Simulation summary

DFT-LDA run on tetragonal cesium silver gold iodide (Cs3AgAuI) (space group I4/mmm) (remark: doubtful: it includes the strain energy of another functional's geometry) finished: energy of mixing from Cs3Au2I and Cs3Ag2I in the P4/mmm structure = 1.889 meV/atom